{"compound": "lanthanum americium zirconium oxide La₃AmZr₄O₁₄", "space_group": "R-3m", "method": "r2SCAN", "magnetisation [T]": 0.22}
{"compound": "intermetallic Ca₂LaMg₂", "space_group": "Cmcm", "method": "r2SCAN", "magnetisation [T]": 0.018, "spin polarisation at Fermi level [%]": 14}
{"compound": "intermetallic BaCa₅", "space_group": "Cm", "method": "r2SCAN", "magnetisation [T]": 0.003}
{"compound": "lanthanum iridium sulfide La₂IrS₅", "space_group": "Pbam", "method": "r2SCAN", "magnetisation [T]": 0.041, "spin polarisation at Fermi level [%]": -26}
{"compound": "intermetallic Y₄CoRh", "space_group": "C2/c", "method": "r2SCAN", "magnetisation [T]": 0.014, "spin polarisation at Fermi level [%]": -8}
{"compound": "WMnFe4", "space_group": "F-43m", "method": "r2SCAN", "magnetisation [T]": 1.87, "spin polarisation at Fermi level [%]": 4}
{"compound": "CrFe2Pt8", "space_group": "C2/m", "method": "r2SCAN", "magnetisation [T]": 0.37, "spin polarisation at Fermi level [%]": -32}
{"compound": "intermetallic Hf₄Fe₃Cu", "space_group": "P4/mmm", "method": "r2SCAN", "magnetisation [T]": 0.047, "spin polarisation at Fermi level [%]": -9}
{"compound": "radium copper bromide Ra₂CuBr₆", "space_group": "P2₁/c", "method": "r²SCAN+U+rVV10", "magnetisation [T]": 0.039}
{"compound": "americium zirconium oxide Am₆ZrO₁₂", "space_group": "R-3", "method": "r2SCAN", "magnetisation [T]": 1.43, "spin polarisation at Fermi level [%]": 100}
{"compound": "La2EuH8", "space_group": "Immm", "method": "r2SCAN", "magnetisation [T]": 0.62, "spin polarisation at Fermi level [%]": 97}
{"compound": "BMnO₄Sr", "space_group": "Pnma", "method": "r²SCAN+U", "magnetisation [T]": 0.56}
{"compound": "intermetallic CaYCu", "space_group": "I4mm", "method": "r2SCAN", "magnetisation [T]": 0.059, "spin polarisation at Fermi level [%]": 13}
{"compound": "calcium lanthanum germanide Ca₃LaGe₂", "space_group": "Pmc2₁", "method": "r2SCAN", "magnetisation [T]": 0.066, "spin polarisation at Fermi level [%]": 82}
{"compound": "ClF₆U₂", "space_group": "C2/m", "method": "r²SCAN+U", "magnetisation [T]": 0.40}
{"compound": "ordered Rb₁.₅Na₀.₅US₃", "space_group": "C2/m", "method": "r²SCAN+rVV10", "magnetisation [T]": 0.14, "spin polarisation at Fermi level [%]": 100}